Computed values

DFT-r2SCAN gives sodium niobium sulfide (NaNbS₂) (P6₃/mmc) a maximum polar LO phonon wavenumber of 417 cm⁻¹.